First-principles data

DFT (PBE) run on Fe₂SrGe₂ in I4/mmm finished: density = 6.16 g/cm³, energy above competing phases = 46 meV/atom, cohesive energy = 4.05 eV/atom, states at Fermi level = 0.48 per eV per atom